Compound  Symmetry  System  Method  Remark  Result
PdYMg  Pnma, no. 62  (0 0 1) surface plane, slab thickness = 8.6 Å  PBEsol  -  density of electronic states g(E) within roughly 0.2 eV on either side of the Fermi level 0.851 states/eV per atom
Zn₁₃Au₃  Amm2, no. 38  Zn_{Au}× center (next to 1 Au and 11 Zn), gold-rich, 32 atoms/cell  MS0  doubtful: it includes the strain energy of another functional's geometry  E_f 0.9 eV
SnInAu  F4̄3m, no. 216  In_{Au}× center, 24-atom simulation cell, with respect to the elemental phases  TM  doubtful: it includes the strain energy of another functional's geometry  E_f 0.9 eV
Al₃RhMg₃Si₂  P31m, no. 157  Rh_{Si}× center, 54-atom simulation cell, with respect to the elemental phases  HSE06  doubtful: it includes the strain energy of another functional's geometry  E_f -1.3 eV